First-principles data

Within r²SCAN, O interstitial at the asymmetric 22° (10 -9 -1 7)/(5 -11 6 7) grain boundary in hcp Ru (site 129 of 136, sorted from most to least stable with an ML potential, 0.84 solute atoms nm⁻²) (remark: not checked against measurements; the solute changed the boundary's structure) is found to have a segregation energy E_seg, referenced to the lowest-energy site in bulk Ru (negative means segregation is favorable) of -0.37 eV.